r2SCAN run on RaCu₂S₂ in No. 139 finished: dNN(Cu–S) = 2.40 Å, dNN(Ra–S) = 3.35 Å
r2SCAN run on MgScO(BO₃) in No. 26 finished: dNN(B–O) = 1.36 Å, dNN(Sc–O) = 1.95 Å, dNN(Mg–O) = 2.00 Å
r2SCAN run on YbMgGe in No. 62 finished: dNN(Mg–Ge) = 2.74 Å, dNN(Yb–Ge) = 3.04 Å
r2SCAN+U run on Ti₄Ge(PO₄)₆ in No. 146 finished: dNN(P–O) = 1.52 Å, dNN(Ti–O) = 1.82 Å, dNN(Ge–O) = 2.01 Å
r2SCAN+U run on MnFeSbO₆ in No. 102 finished: dNN(Mn–O) = 1.91 Å, dNN(Sb–O) = 1.98 Å, dNN(Fe–O) = 1.99 Å
r2SCAN+rVV10 run on Na3BaEu2BiSb2 in Amm2 finished: dNN(Na–Bi) = 3.10 Å, dNN(Na–Sb) = 3.12 Å, dNN(Eu–Bi) = 3.43 Å, dNN(Ba–Sb) = 3.56 Å
r2SCAN run on Ag₄Ga₅Al in No. 10 finished: dNN(Ag–Ga) = 2.72 Å, first-neighbor distance r(Ag–Ag) = 2.82 Å, first-neighbor distance r(Al–Al) = 2.82 Å, first-neighbor distance r(Ga–Ga) = 2.82 Å
r2SCAN+U run on Na2TlFeO4 in P2/m finished: dNN(Fe–O) = 2.07 Å, dNN(Tl–O) = 2.26 Å, dNN(Na–O) = 2.35 Å
r2SCAN run on ScAuGa in No. 187 finished: dNN(Au–Ga) = 2.56 Å, dNN(Sc–Ga) = 2.90 Å, dNN(Sc–Au) = 2.97 Å
r2SCAN run on Ca₂YbBN₃ in No. 123 finished: dNN(B–N) = 1.36 Å, dNN(Ca–N) = 2.28 Å, dNN(Yb–N) = 2.49 Å
r2SCAN run on Sc2ZrGa in P4/mmm finished: dNN(Sc–Ga) = 2.91 Å, dNN(Sc–Zr) = 3.21 Å
r2SCAN run on Rb₂K₂IrO₄ in No. 12 finished: dNN(Ir–O) = 1.92 Å, dNN(K–O) = 2.75 Å, dNN(Rb–O) = 2.77 Å
r2SCAN+rVV10 run on C₁₀H₁₀Br₂Cu₂N₂ in No. 2 finished: dNN(H–C) = 1.08 Å, dNN(N–C) = 1.33 Å, dNN(N–Cu) = 1.93 Å, dNN(Cu–Br) = 2.41 Å
r2SCAN+rVV10 run on C₁₅H₁₂BrNO₂S in No. 2 finished: dNN(C–H) = 1.08 Å, dNN(C–O) = 1.21 Å, dNN(C–N) = 1.30 Å, first-neighbor distance r(C–C) = 1.37 Å, dNN(C–S) = 1.72 Å, dNN(C–Br) = 1.90 Å
r2SCAN run on Mn₄CuAl₅ in No. 123 finished: dNN(Cu–Al) = 2.58 Å, dNN(Mn–Al) = 2.64 Å
r2SCAN run on Sr₂Pd₄CuSi₃ in No. 115 finished: dNN(Pd–Si) = 2.46 Å, dNN(Pd–Cu) = 2.52 Å, dNN(Sr–Cu) = 3.24 Å
r2SCAN+rVV10 run on C₁₄H₆BiClN₂O₄ in No. 2 finished: dNN(C–H) = 1.08 Å, dNN(C–O) = 1.23 Å, dNN(C–N) = 1.32 Å, first-neighbor distance r(C–C) = 1.36 Å, dNN(Bi–O) = 2.44 Å, dNN(Bi–Cl) = 2.53 Å
r2SCAN+rVV10 run on C₁₇H₁₆BrClN₂Pt in No. 2 finished: dNN(H–C) = 1.08 Å, dNN(N–C) = 1.34 Å, first-neighbor distance r(C–C) = 1.36 Å, dNN(C–Br) = 1.90 Å, dNN(Pt–C) = 2.08 Å, dNN(Pt–Cl) = 2.38 Å
r2SCAN+rVV10 run on RbZnScBr₆ in No. 149 finished: dNN(Zn–Br) = 2.61 Å, dNN(Sc–Br) = 2.65 Å, dNN(Rb–Br) = 3.37 Å
r2SCAN+rVV10 run on Y₆MnBi₂ in No. 189 finished: dNN(Y–Mn) = 2.95 Å, dNN(Y–Bi) = 3.21 Å
r2SCAN run on Ca₄ReN₅ in No. 79 finished: dNN(Re–N) = 1.79 Å, dNN(Ca–N) = 2.33 Å
r2SCAN+rVV10 run on C₁₈H₁₂N₂O₄Zn in No. 2 finished: dNN(H–C) = 1.08 Å, dNN(C–O) = 1.25 Å, dNN(N–C) = 1.34 Å, first-neighbor distance r(C–C) = 1.38 Å, dNN(Zn–O) = 2.04 Å
r2SCAN+rVV10 run on Na₄EuGe₂Te₆ in No. 5 finished: first-neighbor distance r(Ge–Ge) = 2.45 Å, dNN(Ge–Te) = 2.58 Å, dNN(Na–Te) = 3.22 Å, dNN(Eu–Te) = 3.27 Å
r2SCAN run on Rh₃SnTe₅ in No. 10 finished: dNN(Rh–Te) = 2.60 Å, dNN(Rh–Sn) = 2.68 Å
r2SCAN run on K₃Ag₃ZnF₈ in No. 166 finished: dNN(Zn–F) = 2.05 Å, dNN(Ag–F) = 2.46 Å, dNN(K–F) = 2.57 Å
r2SCAN run on Ti₂MoC₂ in No. 12 finished: dNN(Mo–C) = 2.05 Å, dNN(Ti–C) = 2.05 Å
r2SCAN run on MnHf₃N₄ in No. 139 finished: dNN(Hf–N) = 2.23 Å, dNN(Mn–N) = 2.24 Å
r2SCAN run on Sr₃In₄Sn₄ in No. 71 finished: dNN(In–Sn) = 2.98 Å, dNN(Sr–Sn) = 3.50 Å
r2SCAN+rVV10 run on Sc₃CI₅ in No. 2 finished: first-neighbor distance r(C–C) = 1.41 Å, dNN(Sc–C) = 2.05 Å, dNN(Sc–I) = 2.84 Å
r2SCAN run on AcNiSi₃ in No. 107 finished: dNN(Ni–Si) = 2.37 Å, dNN(Ac–Si) = 3.21 Å
r2SCAN+U run on KPu₂F₆ in No. 139 finished: dNN(Pu–F) = 2.39 Å, dNN(K–F) = 2.69 Å
r2SCAN run on Na₂Li₂TcO₄ in No. 12 finished: dNN(Li–O) = 1.91 Å, dNN(Tc–O) = 2.02 Å, dNN(Na–O) = 2.30 Å